First-principles data

HSE06//r²SCAN+rVV10 predicts that the removal of one surface atom as AlCl3(g) on AlN(10-10), with one OH on each top Al and one H on each top N, after adsorbing 6.5 HCl per nm² (0.93 nm² cell) (remark: not checked against measurements; a rebuilt layer, which a real surface needn't reach; an upper bound; the starting surface has a lower form) has a minimum removal energy over the sites sampled, any ligands coming from the surface of 2.89 eV.
rev-vdW-DF2//r²SCAN+rVV10 gives the removal of one surface atom as GeO(g) on Ge(100)-(2×1), with one H on each dimer atom, after adsorbing 12.5 O per nm² (1.28 nm² cell) (remark: not checked against measurements; a rebuilt layer, which a real surface needn't reach; an upper bound) a minimum removal energy over the sites sampled, any ligands coming from the surface of 3.94 eV.